Calculated properties

We ran PBEsol on InAlAsSb in Pmm2 and found that its softest optical mode frequency at q = 0 (negative if unstable) is 53.95 cm⁻¹.

We ran GFN1-xTB (tight binding) on Ge3Si5 in Pmm2 (+2% biaxial strain in the (001) plane) and found that its softest optical mode frequency at q = 0 (negative if unstable) is 72.96 cm⁻¹.

We ran PBEsol on SrAg2Si2 in #139 (under biaxial strain of -1% in the (001) plane) and found that its softest optical mode frequency at q = 0 (negative if unstable) is 97.87 cm⁻¹.

We ran PBEsol on PbSnSe2 in #166 and found that its softest optical mode frequency at q = 0 (negative if unstable) is 43.42 cm⁻¹.

We ran PET-MAD-S 1.6 (machine-learned potential) on InSi2NbO8 in #119 and found that its softest optical mode frequency at q = 0 (negative if unstable) is 129.1 cm⁻¹.

We ran PET-OMat-S (machine-learned potential) on Mo5Ni in #187 and found that its softest optical mode frequency at q = 0 (negative if unstable) is -52.17 cm⁻¹.

We ran PBE on WVSe4 in #65 and found that its softest optical mode frequency at q = 0 (negative if unstable) is -30.70 cm⁻¹.

When 3C-carborundum in #216 ([001] axis strained uniaxially by -2.4%) is calculated with LDA, the softest optical mode frequency at q = 0 (negative if unstable) is 803.1 cm⁻¹.

When Al2NbRu3 in P4/mmm is calculated with MACE-MPA-0 (machine-learned potential), the softest optical mode frequency at q = 0 (negative if unstable) is 106.3 cm⁻¹.

We ran PBE on GaSb (gallium(III) antimonide) ([001] axis strained uniaxially by +1.6%) and found that its softest optical mode frequency at q = 0 (negative if unstable) is 210.8 cm⁻¹.

When vacancy-ordered double perovskite Cs2PdI6 ([110] axis strained uniaxially by +2%) is calculated with PBEsol, the softest optical mode frequency at q = 0 (negative if unstable) is 26.16 cm⁻¹.

We ran Tersoff (force field) on SiGe in R-3m (-2% biaxial strain in the (0001) plane) and found that its softest optical mode frequency at q = 0 (negative if unstable) is 147.8 cm⁻¹.